Calculated properties

According to GGA-PBEsol, Mg4HfSnSi2N8 [P1] has a volume per atom of 12.2 Å3/atom.